Computed values

| Formula | Case | Method | Ga-O bond distance (bond to the leaving group) [angstrom] | Magnitude of the unstable-mode frequency [cm-1] |
|---|---|---|---|---|
| second transition state (TS2) in the mechanism by which HBr cleaves the Ga–O bond of Ga(OH)₂(H₂O)-OGa(OH)₂(H₂O) (a cluster representing Ga₂O₃) in water | 3 further explicit waters, etchant at 1 mol/L, its parts already together, a path on which the metal first binds the new group; at this point: Ga-O breaks | B3LYP-D4/C-PCM | 2.693 | 83 |